Calculated properties

Q: What does r2SCAN give for ScAl3N4 [No. 6] (+1% biaxial strain parallel to (100))?
A: The longest distance from N to its first shell of neighbours is 2.154 Å and the strain normal to the (100) plane is -0.972 %.